Simulation summary

| crystal | system | functional | remark | Q ∥ [1-21] (incl. any defect formation) [eV] | activation energy difference relative to bulk diffusion, along the easiest direction [eV] | activation energy in the easiest direction minus the bulk value, plus the segregation energy [eV] |
|---|---|---|---|---|---|---|
| O diffusion along the coincidence interface of Cu(111) with O-terminated α-quartz SiO2(0001) | matched at 4:1 surface cells, rotated by 0°, SiO2 strained by 2.8% and 2.8% | GGA-PBEsol | the same calculation in r2SCAN missed its lab check; an idealized interface; may depend on the cell's width | 1.17 | 0.56 | -0.73 |